## amorphous InGaZnO4 with a low mass density of 5.24 g cm⁻³, O atom (bonded to 3 In and 1 Zn; 3.35 Å from the defect) at interstitial H (charge +1; as a hydroxyl; nearest metals Zn at 2.4 Å, Zn at 2.5 Å, In at 2.7 Å, Ga at 3.5 Å and In at 3.6 Å)
r2SCAN meta-GGA results
remark: not checked against measurements; a learned potential made the glass; without the cell's charged background, about 0.2 eV higher per unit of positive charge; with the core hole its sign may differ
initial-state O 1s core-level binding energy shift relative to the O average in the defect-free film: -0.43 eV
O 1s binding energy shift in the initial-state approximation, relative to the same atom without the defect: 0.05 eV